First-principles data

interstitial O near the interface of amorphous Al2O3 on amorphous InGaZn4O7, 0.6 Å into the amorphous InGaZn4O7 from interface 2, bonded to 1 In + 1 O + 1 Zn at charge 0, bonded to 1 Al + 2 In + 1 Zn at charge -2 by HSE06 (remark: one site in one model; a metastable level; not converged with the cell's size; this method missed its lab check) -> unrelaxed trap level (-1 → -2, initial-state geometry) above the valence band top of amorphous InGaZn4O7 3.20 eV, reorganisation energy released in charge state -2 after vertical charge transition from -1 1.79 eV, mass-weighted displacement ΔQ between charge states -1 and -2 3.7 amu^½ Å
O vacancy in the vicinity of the a-InGaZn4O7/a-HfO2 interface, distance to interface 1 = 1.0 Å, in a-HfO2, nearest neighbors 2 × Hf, 1 × Zn by HSE06 (remark: one site in one model; one charge is only metastable; the defect moves or rebonds away from this site; not converged with the cell's size; a charge may be bound only by the small cell; a lower structure may be missing; this method missed its lab check; includes rebonding) -> unrelaxed trap level (+1 → +2, initial-state geometry) above the valence band top of amorphous InGaZn4O7 1.32 eV, mass-weighted displacement ΔQ between charge states +2 and +1 21.7 amu^½ Å